Calculated properties

Q: What does r²SCAN give for a film, in (001) orientation, of Pt<sub>6</sub>Ni<sub>2</sub>Al (film thickness ~8 Å, plane indexed on the ordered lattice)?
A: The electronic DOS in a window of about ±0.2 eV centered on the Fermi energy is 0.952 states/eV per atom, the spin polarization around the Fermi energy is -26.69 % and the largest on-site spin moment is 0.855 Bohr magnetons.

Q: What does r2SCAN+SOC give for the RhPd<sub>8</sub> (110) surface in I4/mmm, no. 139 (slab thickness = 5.8 Å) (remark: doubtful)?
A: The electronic DOS in a window of about ±0.2 eV centered on the Fermi energy is 2.019 states/eV per atom.